We ran DFT-PBEsol on MgAgAlSe3 (Cm) (Cm site ordering, fraction of unlike pairs = 57%) (remark: doubtful: it relaxed to a cell whose proportions differ from the given one's by over 8%) and found that its energy per atom referenced to the Cm-ordered phase with 71% unlike pairs is 56.14 meV/atom.

We ran DFT-PBEsol on AgCdInSe3 (Cm) (Cm site ordering, fraction of unlike pairs = 57%) and found that its energy per atom referenced to the Cm-ordered phase with 71% unlike pairs is 3.772 meV/atom.